{"formula": "Ti7Cl16", "sg": "P21/c", "xc": "r2SCAN+U", "shear modulus [GPa]": 10.5, "elastic modulus [GPa]": 25.5, "Poisson ratio": 0.21, "ρ_calc [g/cm3]": 2.68, "bulk modulus under hydrostatic loading [GPa]": 14.5, "A_U": 0.49, "observed": "Ti7Cl16 (orthorhombic, Pnnm): density = 2.96 g/cm³ (single crystal)"}
{"formula": "K4Ac3PuO8", "sg": "R-3m", "xc": "r2SCAN", "minimum plutonium–oxygen bond distance d_min [Å]": 2.43, "minimum actinium–oxygen bond distance d_min [Å]": 2.52, "minimum potassium–oxygen bond distance d_min [Å]": 2.87}